DFT results

When tetragonal Ti2CO (I4_1/amd) is calculated with r2SCAN, the electronic DOS in a window of about ±0.4 eV centered on the Fermi energy is 0.373 states/eV per atom. We ran HSEsol on nickel replacing cobalt in monoclinic Mg4Co intermetallic (C2/c) (1 of 6 replaced) and found that its electronic DOS in a window of about ±0.4 eV centered on the Fermi energy is 0.319 states/eV per atom, its electron spin polarization in an energy window around E_F is -9.84 %, its total magnetization of the cell is 7.532 μB and its largest on-site spin moment is 1.777 μB.